First-principles data

formula & symmetry & case & method & remark & result \\
\hline
Ta4Ir5 & I4/mmm, no. 139 & - & DFT-LDA & - & N(E) within ~0.4 eV of EF 0.658 states/eV per atom \\
Mn3Fe3Co2Ni4 & P4mm, no. 99 & - & DFT (PBEsol) & - & N(E) within ~0.4 eV of EF 1.205 states/eV per atom; spin polarization P close to the Fermi level 13.71 %; largest on-site spin moment 2.503 Bohr magnetons \\
CrCo3 & P4/mmm, no. 123 & - & DFT (PBEsol) & - & N(E) within ~0.4 eV of EF 1.382 states/eV per atom; spin polarization P close to the Fermi level -16.51 %; largest on-site spin moment 1.523 Bohr magnetons \\
ordered TaWS2.5Se1.5 & P3m1, no. 156 & neutral V_Se center (site 3 of 3), 36-site supercell & r2SCAN+D3(BJ) & - & N(E) within ~0.4 eV of EF 0.283 states/eV per atom \\
Ir2Rh3Co5 & P3m1, no. 156 & - & rMGGAC & - & N(E) within ~0.4 eV of EF 1.032 states/eV per atom; spin polarization P close to the Fermi level -19.40 %; largest on-site spin moment 2.210 Bohr magnetons \\
La2RhSe & R-3m, no. 166 & - & DFT (PBEsol) & - & N(E) within ~0.4 eV of EF 0.517 states/eV per atom \\
TaMnB4 & P6/mmm, no. 191 & Cr_Mn center, substitution level 1/8 & r2SCAN meta-GGA & - & N(E) within ~0.4 eV of EF 0.228 states/eV per atom; total spin magnetic moment of the cell 0.035 Bohr magnetons; largest on-site spin moment 2.704 Bohr magnetons \\
MoAl5 & P6_322, no. 182 & - & SG4 & - & N(E) within ~0.4 eV of EF 0.202 states/eV per atom \\
GeSi4C & Imm2 & neutral C-on-Si antisite (next to 1 C), 30-atom cell & rev-vdW-DF2 & - & N(E) within ~0.4 eV of EF 0.026 states/eV per atom \\
Nb4GaGe & P4/mcc, no. 124 & - & HSE06 hybrid DFT & - & N(E) within ~0.4 eV of EF 0.541 states/eV per atom \\
Mg2La3Al7 & R-3m, no. 166 & neutral V_La center (20-fold site), 48-site supercell & DFT (PBEsol) & - & N(E) within ~0.4 eV of EF 0.422 states/eV per atom \\
ScHfZr6 & Amm2, no. 38 & - & r2SCAN meta-GGA & - & N(E) within ~0.4 eV of EF 0.872 states/eV per atom \\
Y2Cu2P3 & P-1 & neutral P vacancy (4-fold site), 28-atom cell & DFT (PBEsol) & - & N(E) within ~0.4 eV of EF 0.229 states/eV per atom \\
Fe2CoAuN & P4/mmm, no. 123 & - & DFT (PBEsol) & - & N(E) within ~0.4 eV of EF 0.982 states/eV per atom; spin polarization P close to the Fermi level -52.81 %; largest on-site spin moment 2.344 Bohr magnetons; spin-orbit-induced magnetic anisotropy energy (positive for an easy axis) 0.043 meV/atom; magnetocrystalline anisotropy constant K (K > 0 for an easy axis) 0.624 MJ/m³; mixing energy relative to Co3AuN and Fe3AuN in the Pm-3m structure -10.27 meV/atom \\
LaPt4Zn & Cmmm, no. 65 & Mg_Zn center, substitution level 1/6 & DFT (PBEsol) & - & N(E) within ~0.4 eV of EF 0.425 states/eV per atom \\
ordered Mg0.5Zn0.5Ni2 & F-43m, no. 216 & In_Zn center, substitution level 1/4 & HSE12s & - & N(E) within ~0.4 eV of EF 0.580 states/eV per atom \\
Th2Al2C3 & Pnnm, no. 58 & La_Th center, substitution level 1/8 & AM05 & - & N(E) within ~0.4 eV of EF 0.247 states/eV per atom \\
Nb3Br8 & - & sheet & r2SCAN meta-GGA & - & N(E) within ~0.4 eV of EF 0.257 states/eV per atom \\
Mo3S3Br & R-3, no. 148 & neutral Br_Mo center, 28-site supercell & r2SCAN meta-GGA & - & N(E) within ~0.4 eV of EF 0.419 states/eV per atom \\
Sc2TeS & R3m & - & r2SCAN meta-GGA & doubtful: the average over energy may be far from the value at the Fermi level itself, and can even change the other way & N(E) within ~0.4 eV of EF 0.377 states/eV per atom \\
ScZr4In5 & P4/mmm, no. 123 & neutral V_In center (site 2 of 3), 40-site supercell & r2SCAN meta-GGA & - & N(E) within ~0.4 eV of EF 0.664 states/eV per atom \\
HfTiSb & P4/nmm, no. 129 & - & v2-sregTM & - & N(E) within ~0.4 eV of EF 0.646 states/eV per atom \\
Ba3ScNb2O9 & P-3m1, no. 164 & neutral V_O center (next to 1 Nb and 1 Sc), 30-site supercell & HSE06 hybrid DFT & - & N(E) within ~0.4 eV of EF 0.230 states/eV per atom \\
WS2O & P4/mmm, no. 123 & - & DFT-LDA & - & N(E) within ~0.4 eV of EF 0.317 states/eV per atom \\
Pd5Pt3Si & Imm2, no. 44 & - & SOGGA & - & N(E) within ~0.4 eV of EF 0.959 states/eV per atom \\
WRu2Ni & P4/mmm & neutral Ni-on-W antisite, 32-atom cell & DFT (PBEsol) & - & N(E) within ~0.4 eV of EF 0.867 states/eV per atom \\
NiSnSb & R-3m, no. 166 & - & DFT (PBEsol) & - & N(E) within ~0.4 eV of EF 0.507 states/eV per atom; Hill shear modulus 17.32 GPa; isotropic Young's modulus in the Voigt–Reuss–Hill (VRH) scheme 49.01 GPa; elastic constant C11 118.5 GPa; elastic constant C12 79.63 GPa; elastic constant C13 90.89 GPa \\
TiBi4 & C2/c & Hf substituting for Ti, 1 in 6 & HSE06 hybrid DFT & - & N(E) within ~0.4 eV of EF 0.537 states/eV per atom \\
MgV6P4 & P-6m2 & - & AM05 & - & N(E) within ~0.4 eV of EF 0.853 states/eV per atom \\
famatinite Cu3SbS4 & I-42m & Te substituting for Sb, 1 in 4 & DFT-LDA & - & N(E) within ~0.4 eV of EF 0.345 states/eV per atom \\
IrIn8O8 & I4/mmm, no. 139 & Pb_In center (site 2 of 2), substitution level 1/16 & DFT-LDA & - & N(E) within ~0.4 eV of EF 0.268 states/eV per atom; total spin magnetic moment of the cell 0.001 Bohr magnetons; largest on-site spin moment 0.000 Bohr magnetons \\
Ca3Ta3WN8 & R-3m & O substituting for N (6-fold site), 1 in 16 & DFT (PBEsol) & - & N(E) within ~0.4 eV of EF 0.382 states/eV per atom \\